First-principles data

scalar-relativistic r2SCAN gives an isolated pair of neutral Sb and Pb atoms (lowest electronic state found) a gap from the lowest to the next electron configuration found with the atoms 0.45 Å apart of 0.67 eV, a gap from the lowest to the next electron configuration found with the atoms 0.5 Å apart of 0.10 eV, a gap from the lowest to the next electron configuration found with the atoms 0.6 Å apart of 0.49 eV, a gap from the lowest to the next electron configuration found with the atoms 0.7 Å apart of 0.37 eV, a gap from the lowest to the next electron configuration found with the atoms 0.8 Å apart of 0.12 eV and a gap from the lowest to the next electron configuration found with the atoms 0.9 Å apart of 0.28 eV.